formula  system  functional  remark  net Si growth per cycle (200 °C) [atoms/nm²]  net Ta growth per cycle (200 °C) [atoms/nm²]
thermally activated (plasma-free) ALD of TaSi₂ on TaSi₂(101̄2) with Si termination, half-cycles in the order TaI₅, SiH₃CH₃  doses: 10 Pa for 2 s then 100 Pa for 10 s, with 5 s purges  a mean-field microkinetic model on rev-vdW-DF2 (worse than guessing on published processes)  this model missed its lab check; growth from the precursor alone may be false; saturation is unsure, as dense layers rebuild the surface; no growth of TaSi2, with solid C favoured; that may be false, as this functional puts deposition too far uphill; not yet steady  0.00  0.00